First-principles data

Task: estimate the SevenNet-0 (machine-learned potential) result for tetragonal Cl1 F5 K1 Re1 [I4mm, tetragonal] (remark: doubtful: the cell and its end members may not have kept one structure).
Answer: ΔE_mix vs. Fm-3m KReF6 and Fm-3m KReCl6 -9.220 meV/atom

Task: estimate the r²SCAN result for tetragonal Cl4 F2 K1 Re1 [I4/mmm, tetragonal] (remark: doubtful: the cell and its end members may not have kept one structure).
Answer: ΔE_mix vs. Fm-3m KReF6 and Fm-3m KReCl6 -21.45 meV/atom

Q: What does PBEsol give for tetragonal Cl5 F1 K1 Re1 [I4mm, tetragonal] (remark: doubtful: the cell and its end members may not have kept one structure)?
A: The ΔE_mix vs. Fm-3m KReF6 and Fm-3m KReCl6 is -12.04 meV/atom.